DFT results

amorphous Al2O3 with 7.2 OH per nm², trimethylindium adsorbed on a full inhibitor layer of (dimethylamino)trimethylsilane (bound by SiMe3(NMe2) + H* → SiC3H9* + C2H7N; 2.7 per nm²), 1.11 nm² cell by r2SCAN+rVV10 (remark: not checked against measurements; one patch of a glass that a learned potential made; the slab has a lower form) => adsorption energy for molecular (undissociated) adsorption, negative if favourable -0.70 eV
amorphous HfO2 with 6.7 OH per nm², tetraisopropoxohafnium adsorbed on a full inhibitor layer of bis(dimethylamino)dimethylsilane (bound by SiMe2(NMe2)2 + H* → SiC4H12N* + C2H7N; 1.7 per nm²), 1.19 nm² cell by rev-vdW-DF2//r2SCAN+rVV10 (remark: not checked against measurements; crowded by its periodic images; one patch of a glass that a learned potential made) => adsorption energy for molecular (undissociated) adsorption, negative if favourable -0.88 eV
bare Cu(111), dicarbonyl(cyclopentadienyl)cobalt adsorbed on a full inhibitor layer of acetylacetone (enol) (bound by Hacac → C5H7O2* + ½ H2; 2.7 per nm²), 1.48 nm² cell by r2SCAN+rVV10 (remark: not checked against measurements; the inhibitors move aside, over an unknown barrier) => adsorption energy for molecular (undissociated) adsorption, negative if favourable -0.75 eV
Si(100)-(2×1), with one H on each dimer atom, carrying the product of Si-H* + Ru(tmm)(CO)3 → Si-Ru(CO)3(tmm·H)*, H2 adsorbed, 1.18 nm² cell by optB88-vdW//r2SCAN+rVV10 (remark: not checked against measurements; the precursor's own reaction is doubtful) => adsorption energy for molecular (undissociated) adsorption, negative if favourable -0.05 eV
clean TiN(100) surface, bis(ethylcyclopentadienyl)ruthenium adsorbed on a full inhibitor layer of acetone (bound by acetone → C3H5O* + ½ H2; 3.4 per nm²), less one molecule per cell,, 1.78 nm² cell by r2SCAN+rVV10 (remark: not checked against measurements) => adsorption energy for molecular (undissociated) adsorption, negative if favourable -1.18 eV
amorphous Si3N4, surface groups: 4.3 NH2/nm² + 4.3 NH/nm², MoCl5 adsorbed on a full inhibitor layer of phenol (bound by phenol → C6H5O* + H*; 1.7 per nm²), less one molecule per cell,, 1.16 nm² cell by rev-vdW-DF2//r2SCAN+rVV10 (remark: not checked against measurements; its electronic state is in doubt; one patch of a glass that a learned potential made; the slab has a lower form) => adsorption energy for molecular (undissociated) adsorption, negative if favourable -1.41 eV
bare cubic TaN(100), distorted, aniline adsorbed, 1.54 nm² cell by RPBE//r2SCAN+rVV10 (remark: not checked against measurements; a structure isn't fully relaxed; its electronic state is in doubt; the ideal slab's distortion is peculiar to this cell) => adsorption energy for molecular (undissociated) adsorption, negative if favourable -0.26 eV
bare Ru(0001), RuO4 adsorbed on a full inhibitor layer of (dimethylamino)dimethyl(octyl)silane (bound by SiMe2(nOct)(NMe2) → SiC12H28N* + ½ H2; 1.9 per nm²), 1.57 nm² cell by optB88-vdW//r2SCAN+rVV10 (remark: not checked against measurements; the adsorbed precursor is ionized, so this holds only at about one per cell; the inhibitors move aside, over an unknown barrier) => adsorption energy for molecular (undissociated) adsorption, negative if favourable -1.36 eV
amorphous SiO2 with 4.1 OH/nm², MoO2Cl2 adsorbed on a full inhibitor layer of (dimethylamino)dimethyl(octyl)silane (bound by SiMe2(nOct)(NMe2) + H* → SiC10H23* + C2H7N; 2.8 per nm²), less one molecule per cell,, 1.45 nm² cell by optB88-vdW//r2SCAN+rVV10 (remark: not checked against measurements; one patch of a glass that a learned potential made; the reference layer relaxed to a lower form; the slab has a lower form) => adsorption energy for molecular (undissociated) adsorption, negative if favourable -0.73 eV
pristine C54-TiSi2(001), MoO2Cl2 adsorbed on a full inhibitor layer of aniline (bound by aniline → C6H6N* + H*; 4.5 per nm²), less one molecule per cell,, 1.57 nm² cell by rev-vdW-DF2//r2SCAN+rVV10 (remark: not checked against measurements; a ligand has nearly transferred in the adsorbed state; includes a rearrangement of the surface; the slab has a lower form) => adsorption energy for molecular (undissociated) adsorption, negative if favourable -2.29 eV
bare Ta(110) slab, bis(ethylcyclopentadienyl)ruthenium adsorbed, 1.23 nm² cell by r2SCAN+rVV10 (remark: the adsorbed molecule has a nearly broken bond) => adsorption energy for molecular (undissociated) adsorption, negative if favourable -4.72 eV
bare W(110) slab, tetrakis(dimethylamido)hafnium adsorbed on a full inhibitor layer of (dimethylamino)dimethyl(3,3,3-trifluoropropyl)silane (bound by SiMe2(C2H4CF3)(NMe2) → SiC6H13NF3* + CH3*; 1.3 per nm²), less one molecule per cell,, 1.48 nm² cell by r2SCAN+rVV10 (remark: not checked against measurements) => adsorption energy for molecular (undissociated) adsorption, negative if favourable -2.94 eV
Si0.5Ge0.5(100)-(2×1) with the dangling bond of each dimer atom saturated by one H, SiCl4 adsorbed, 1.22 nm² cell by optB88-vdW//r2SCAN+rVV10 (remark: not checked against measurements; one random arrangement of the alloy) => adsorption energy for molecular (undissociated) adsorption, negative if favourable -0.43 eV
bare Mo(110) slab, MoO2Cl2 adsorbed on a full inhibitor layer of tris(dimethylamino)(methyl)silane (bound by SiMe(NMe2)3 → SiC5H15N2* + C2H6N*; 1.3 per nm²), less one molecule per cell,, 1.54 nm² cell by r2SCAN+rVV10 (remark: not checked against measurements) => adsorption energy for molecular (undissociated) adsorption, negative if favourable -5.32 eV
GaN(0001) fully covered by OH and H2O in a 3:1 ratio, one per top Ga site, bis(ethylcyclopentadienyl)ruthenium adsorbed, 1.05 nm² cell by ωB97M-V//r2SCAN+rVV10 (remark: not checked against measurements; the polar slab has an unscreened field; the slab has a lower form) => adsorption energy for molecular (undissociated) adsorption, negative if favourable -0.88 eV
amorphous WO3 with 4.1 OH per nm² (a model of tungsten's native oxide), carrying the product of O-H* + Ru(tmm)(CO)3 → O-Ru(CO)3(tmm·H)*, H2 adsorbed, 1.46 nm² cell by r2SCAN+rVV10 (remark: not checked against measurements; one patch of a glass that a learned potential made) => adsorption energy for molecular (undissociated) adsorption, negative if favourable -0.08 eV